Simulation summary

compound	symmetry	system	method	calculated smallest direct gap [eV]	energy relative to the unstrained cell [meV/atom]	mean in-plane stress, positive in tension [GPa]
Al4N3P	Pm	(001) in-plane biaxial strain of +3%	HSE06	1.512	20.78	8.672